Computed values

| compound | case | functional | remark | result |
|---|---|---|---|---|
| clean Cu(111) | B atom (bonded to 2 Cl, and to 2 Cu of the surface) of intact adsorbed BCl2, coverage 1.14 per nm² | RPBE ΔSCF on r2SCAN+rVV10 geometries | not checked against measurements | XPS chemical shift of B 1s vs. B bonded to 3 Cl in BCl3(g) (adsorbate-free surface work function added) -4.88 eV |
| α-cristobalite SiO2(101) with 4.9 F per nm² | etch step (*O)2SiF2 + F(g) → (*O)SiF3 + *O• (F• breaking the Si-O back bond, from the Si side; once the site has reacted with 1 HF), 1.63 nm² cell | r2SCAN+rVV10 | not checked against measurements | binding energy of the reactant on the surface before reaction (negative if bound) -0.14 eV; reaction energy from the separated reactants to the product -0.87 eV; minimum ΔE_rxn over the sites sampled (separated reactants → product) -1.07 eV |
| reaction Co(CH3)Cl* + H* → CoCl* + CH4* on the Co(0001) surface | - | optB88-vdW//rev-vdW-DF2 | this method puts whole depositions too far uphill | energy of reaction with all species adsorbed separately 0.09 eV |
| amorphous InGaZnO_x (In/Ga/Zn molar ratio 1/3/2) | O atom (neighbours Ga at 1.92 Å (which has 4 O), Ga at 1.94 Å (4 O), Zn at 2.00 Å (4 O), In at 2.27 Å (5 O); 2.62 Å from the defect) at an O vacancy holding one H (charge +1; as H on metal; the missing O was bonded to 2 In, 1 Ga and 1 Zn; nearest metals Ga at 1.7 Å, In at 2.1 Å, In at 2.6 Å, Zn at 2.6 Å and Ga at 3.7 Å) | r2SCAN | not checked against measurements; a learned potential made the glass; without the cell's charged background, about 0.2 eV higher per unit of positive charge; with the core hole its sign may differ | O 1s BE shift (initial state only) vs. mean O BE of the defect-free film 1.00 eV; change in the atom's initial-state O 1s binding energy on introducing the defect 0.36 eV |